DFT results

| compound | symmetry | system | method | result | experimental value |
|---|---|---|---|---|---|
| V3O4 | Fd-3m | - | DFT-HSE06 | computed bandgap 0.00 eV | - |
| TiSi₂O₆ | No. 21 | -2% (001) biaxial strain | DFT-PBE | elastic strain energy 4.581 meV per atom; mean in-plane stress σ∥ (positive = tensile) -2.179 GPa | - |
| NaMnRuO₄ | No. 95 | - | PBE+U | cell length a 6.314 Å; c-axis length 8.598 Å | - |
| Zn₂SeTe | No. 160 | - | GLLB-SC | computed bandgap 1.12 eV | ZnSe0.5Te0.5 (alloy, F-43m): band gap = 2.3 eV |
| Sr₂FeO₃Cl | No. 129 | uniaxial [110] strain of -3% | DFT-PBEsol | average strain perpendicular to the loading direction 0.960 % | - |
| MnP-type PdGe | Pnma | +2% biaxial strain in the (010) plane | optB88-vdW | near-Fermi-level density of states (DOS, window half-width ≈ 0.2 eV) 0.299 states/eV per atom | - |
| YAl₂Si₂ | No. 164 | - | vdW-DF-C09 | near-Fermi-level density of states (DOS, window half-width ≈ 0.2 eV) 0.329 states/eV per atom | - |
| Ca₂ZrTiO₆ | No. 123 | - | DFT-PBEsol | elastic stiffness c33 352.1 GPa; elastic stiffness c44 76.11 GPa | - |
| PbGeSe2 | P-6m2 | - | rVV10 | volume per atom 34.5 Å^3/atom | - |
| CSi7 | Amm2 | - | DFT-PBEsol | frequency of the lowest Γ-point optical mode (negative values denote imaginary frequencies) 83.64 cm-1 | - |
| Ag₅CuSn₂ | No. 25 | - | MACE-MPA-0 (machine-learned potential) | volume per atom 18.6 Å^3/atom | - |
| CoPbH₃ | No. 63 | - | rVV10 | E_form 0.24 eV atom⁻¹ | - |